Calculated properties

We ran r²SCAN on Al2Fe2V3 (R-3m) and found that its Bader partial charge averaged over V sites is 0.41 e, its Bader partial charge averaged over Fe sites is -1.64 e and its Bader partial charge averaged over Al sites is 1.03 e.
We ran r²SCAN on GaAu8Mn2 (C2/m) and found that its Mn-site μ_spin magnitude (incl. SOC) is 4.26 Bohr magnetons.
We ran r²SCAN on Cs3NaRe6C6N6Se8 (Pmn21) and found that its hole effective mass along the b axis is 8.2 m0, its hole effective mass along the c axis is 13 m0 and its hole effective mass along the a axis is 17 m0.
We ran r²SCAN on AlFe8TaZr2 (R3m) and found that its local magnetic moment on Ta is -0.73 Bohr magnetons and its local magnetic moment on Al is -0.13 Bohr magnetons.
When AlTa4S8 (F-43m) is calculated with r²SCAN, the L* value is 61, the colour parameter a* is -3, the yellowness (b*) is -6 and the colour coordinate C* (CIELAB) is 6.
We ran r²SCAN on Al4Si (I4/m) and found that its ħω_p (intraband, unscreened) is 11.48 eV, its −ε1/ε2 at 633 nm is 1.5, its opaque-surface solar absorptance α_sol is 10 %, its T_vis of a 10 nm film is 7 %, its spectral width of the indefinite-permittivity range is 0.00 eV and its average interband ε₂ between 800 and 2500 nm is 79.
We ran r²SCAN on FrPN2 (C2/c) and found that its conduction-band effective mass at 17° from the normal to the (001) plane is 0.33 m0, its electron effective mass at 17° from the a axis is 0.38 m0 and its electron mass parallel to the b-axis is 0.40 m0.
We ran r2SCAN+U on AlNiAtO6 (P42nm) and found that its Bader partial charge averaged over Ni sites is 1.43 e, its Bader partial charge averaged over Al sites is 2.60 e, its Bader partial charge averaged over At sites is 3.30 e and its Bader partial charge averaged over O sites is -1.22 e.
When FeRhF6 (P-31c) is calculated with r2SCAN+U shifted to the HSE06 gap, the refractive index extrapolated to infinite wavelength is 1.79, the electronic dielectric constant is 3.19, the RI at 589 nm is 1.85, the optical birefringence (λ → ∞) is 0.044, the birefringence Δn at 589 nm is 0.059 and the Abbe number Vd is 14.
When Bi2GaCa (P4/mmm) is calculated with r2SCAN+rVV10, the density of states at the Fermi level with spin-orbit coupling is 0.34 per eV per atom.
We ran r²SCAN on Co2ScSiC (Cmcm) and found that its interband part of Im ε(ω) at a photon energy of 3 eV is 13 and its interband part of Im ε(ω) at a photon energy of 5 eV is 9.4.
When Cu4Y3Ca (R-3m) is calculated with r²SCAN, the reflectivity for light of wavelength 450 nm is 31 %, the reflectivity for light of wavelength 550 nm is 37 %, the reflectivity for light of wavelength 633 nm is 50 % and the reflectivity for light of wavelength 650 nm is 58 %.
We ran r²SCAN on CuLa2S4 (P21/m) and found that its C44 is 36.6 GPa, its C55 is 43.7 GPa, its C66 is 37.2 GPa, its C15 is -12.0 GPa, its C25 is 2.0 GPa and its C35 is 0.5 GPa.
When V3C2 (P21/m) is calculated with r²SCAN, the minimum V–C interatomic distance is 1.97 angstrom.
When Au2MgSrSi2 (P-3m1) is calculated with r²SCAN, the L* value is 71, the colour parameter a* is 5, the yellowness (b*) is 3 and the colour coordinate C* (CIELAB) is 5.
We ran r²SCAN on Zr3CTe3 (P21/m) and found that its real part ε1 of the complex permittivity for 633 nm light is 8.2 and its ε″(633 nm) is 12.